Calculated properties

Q: What does r2SCAN give for Sr2Pt2Au (Immm)?
A: The width of hyperbolic range is 0.00 eV and the mean interband ε2 from 800 to 2500 nm is 19.

Task: estimate the r2SCAN result for ZrRh6Si4 (P-6m2).
Answer: electrons per atom (filled shells, Zr 4d) 2.8, band centre from the Fermi level (filled shells, Zr 4d) -2.86 eV, electrons per atom (filled shells, Rh 4d) 8.4, band centre from the Fermi level (filled shells, Rh 4d) -3.26 eV, electrons per atom (filled shells, Si 3p) 2.7 and band centre from the Fermi level (filled shells, Si 3p) -4.57 eV

Q: What does r2SCAN give for full-Heusler Ru2TiGe?
A: The electrons per atom (filled shells, Ge 4p) is 2.8 and the band centre from the valence band top (filled shells, Ge 4p) is -5.18 eV.

Task: estimate the r2SCAN result for MgFeRh2 (P4/mmm).
Answer: unscreened plasma energy of free electrons 5.05 eV, least unscreened plasma energy over polarisations 4.11 eV, sunlight absorbed by an opaque piece 42 %, daylight through a 10 nm film 16 %, width of hyperbolic range 0.00 eV and mean interband ε2 from 800 to 2500 nm 19

Q: What does r²SCAN+rVV10 give for ZnAuTe2 (I-42d)?
A: The electrons per atom (filled shells, Zn 3d) is 10, the band centre from the Fermi level (filled shells, Zn 3d) is -7.11 eV, the electrons per atom (filled shells, Au 5d) is 9.7, the band centre from the Fermi level (filled shells, Au 5d) is -4.10 eV, the electrons per atom (filled shells, Te 5s) is 1.9 and the band centre from the Fermi level (filled shells, Te 5s) is -11.48 eV.

Task: estimate the r²SCAN+rVV10 result for RbYCu2Sb2 (P-3m1).
Answer: nearest neighbours (Cu–Sb) 2.56 Å, nearest neighbours (Y–Cu) 3.06 Å and nearest neighbours (Rb–Sb) 3.72 Å

Task: estimate the r²SCAN+rVV10 shifted to the HSE06 gap result for RbAuBr2Cl2 (C2/c).
Answer: refractive index at long wavelengths 2.14, electronic permittivity 4.57, refractive index at 589 nm 2.45, birefringence at long wavelengths 0.176, birefringence at 589 nm 0.467 and onset of direct absorption at 1 per μm 2.49 eV

Task: estimate the r2SCAN result for UIrPt4 (F-43m).
Answer: magnetisation 0.026 T and spin polarisation at Fermi level 47 %

Q: What does r2SCAN give for SrCu2Sb2 (C2/m)?
A: The colour CIELAB (L*) is 77, the colour CIELAB (a*) is -2, the colour CIELAB (b*) is 3 and the colour CIELAB (C*) is 4.

Task: estimate the r²SCAN+rVV10 result for RhSb3S8 (R-3m).
Answer: volume 22.0 Å³ per atom

Task: estimate the r²SCAN+rVV10 result for Sr2LaSe3 (C2/m).
Answer: interband ε2 (0.5 eV) 0.53, interband ε2 (0.75 eV) 0.75, interband ε2 (1 eV) 0.64, interband ε2 (1.25 eV) 0.65, interband ε2 (1.5 eV) 1.2 and interband ε2 (2 eV) 1.1

Task: estimate the r2SCAN result for LaMg2Sn2 (P4/mmm).
Answer: interband ε2 (3 eV) 14 and interband ε2 (5 eV) 7.0